Computed values

Formula & Space group & Functional & Remark & ΔE$_{mix}$ vs. P6/mmm ZrB$_2$ and P6/mmm AlB$_2$ [meV atom⁻¹] \\
\hline
rhombohedral AlZr$_2$B$_6$ & R$\bar{3}$m, rhombohedral & HSE03 & doubtful: it includes the strain energy of another functional's geometry & 62.30 \\